First-principles data

- the transition state of the gas-phase protolysis Ta(CH3O)5 + HI → Ta(CH3O)4I + CH3OH, singlet path: ωB97X-D3(BJ) r_H–O (forming bond) 1.60 Å, BO_Mayer(H–O) of the forming bond 0.12
- gas-phase conversion of RhCl3 to Rh(OOH)Cl2 via protonolysis by H2O2 with release of HCl: ωB97X-D3(BJ) r(H-O) for the reacting bond of reactant 2 0.97 Å, BO_Mayer(H–O) of the reacting bond in reactant 2 0.98